At the RPBE//rev-vdW-DF2 level, HCOOH* decomposition to HCOO* + H* over Rh(211) in the presence of coadsorbed ethylcyclopentadienyl (EtCp) at 1.7 nm⁻² (A = 1.78 nm²) shows an activation barrier relative to the adsorbed reactant of 0.33 eV and a reverse activation barrier from the separately adsorbed products of 1.24 eV.